First-principles data

compound; space group; case; functional; density of states within about 0.2 eV of the Fermi level [states/eV per atom]; energy relative to the unstrained cell [meV/atom]; mean in-plane stress, positive in tension [GPa]
MoNb3W4; #8; +0.75% biaxial strain in the (001) plane; hybrid DFT (HSE06); 0.420; 2.140; 2.758